{"formula": "Ti5C2N3", "sg": "Immm", "case": "+3% biaxial strain in the (001) plane, other dimensions held", "xc": "r2SCAN meta-GGA", "average nearest-neighbor distance ⟨dNN⟩ [Å]": 2.151, "minimum distance from Ti to its nearest neighbors [Å]": 2.140, "maximum first-shell Ti–neighbour separation r_max [Å]": 2.203}
{"formula": "Co2Ag3Cu3", "sg": "Amm2", "case": "+3% shear strain between [010] and [001]", "xc": "DFT (PBEsol)", "average nearest-neighbor distance ⟨dNN⟩ [Å]": 2.523, "minimum distance from Ag to its nearest neighbors [Å]": 2.614, "maximum first-shell Ag–neighbour separation r_max [Å]": 2.964}
{"formula": "Hf2Te", "sg": "Cmcm", "case": "in the unit cell of Ti2Te", "xc": "DFT (PBEsol)", "average nearest-neighbor distance ⟨dNN⟩ [Å]": 2.817, "mean distance between the hafnium site and the 10 closest atoms [Å]": 2.879}
{"formula": "SrMg2P2O8", "sg": "R-3", "case": "in the unit cell of SrMg2As2O8", "xc": "HSE06 hybrid DFT", "average nearest-neighbor distance ⟨dNN⟩ [Å]": 1.734, "mean distance between the phosphorus site and the 4 closest atoms [Å]": 1.550}
{"formula": "MnTe", "sg": "I4/m", "case": "on the lattice of NiTe", "xc": "r2SCAN meta-GGA", "average nearest-neighbor distance ⟨dNN⟩ [Å]": 2.639, "mean distance between the manganese site and the 7 closest atoms [Å]": 2.652}
{"formula": "Co3Zn2B2", "sg": "Cmmm", "case": "in the unit cell of Co3Al2B2", "xc": "DFT (PBEsol)", "average nearest-neighbor distance ⟨dNN⟩ [Å]": 2.095, "mean distance between the zinc site and the 14 closest atoms [Å]": 2.623}
{"formula": "wurtzite MgSe", "case": "-2.25% [1-100] uniaxial strain, lateral dimensions fixed", "xc": "DFT (PBEsol)", "average nearest-neighbor distance ⟨dNN⟩ [Å]": 2.546, "minimum distance from Se to its nearest neighbors [Å]": 2.546, "maximum first-shell Se–neighbour separation r_max [Å]": 2.559}
{"formula": "Ti4S3SeTe4", "sg": "P3m1", "case": "in the unit cell of Mo4S3SeTe4", "xc": "r2SCAN+rVV10", "average nearest-neighbor distance ⟨dNN⟩ [Å]": 2.615, "mean distance between the titanium site and the 6 closest atoms [Å]": 2.621}
{"formula": "CsRbNbCl4Br2", "sg": "I-4m2", "case": "+3% [001] uniaxial strain, lateral dimensions fixed", "xc": "r2SCAN meta-GGA", "average nearest-neighbor distance ⟨dNN⟩ [Å]": 2.737, "minimum distance from Cs to its nearest neighbors [Å]": 3.686, "maximum first-shell Cs–neighbour separation r_max [Å]": 3.736}
{"formula": "CdHg3Mg4S2Se6", "sg": "Cm", "case": "+2% [010] uniaxial strain, lateral dimensions fixed", "xc": "HSE06 hybrid DFT", "average nearest-neighbor distance ⟨dNN⟩ [Å]": 2.578, "minimum distance from S to its nearest neighbors [Å]": 2.463, "maximum first-shell S–neighbour separation r_max [Å]": 2.611}
{"formula": "rutile VO2", "sg": "P42/mnm", "case": "sheared by +3% between the [001] and [100] axes", "xc": "r2SCAN meta-GGA", "average nearest-neighbor distance ⟨dNN⟩ [Å]": 1.897, "minimum distance from O to its nearest neighbors [Å]": 1.897, "maximum first-shell O–neighbour separation r_max [Å]": 1.929}
{"formula": "BaCuCrAs2", "sg": "I-4m2", "case": "moments aligned ↑↑↓", "xc": "DFT (PBEsol)", "average nearest-neighbor distance ⟨dNN⟩ [Å]": 2.629}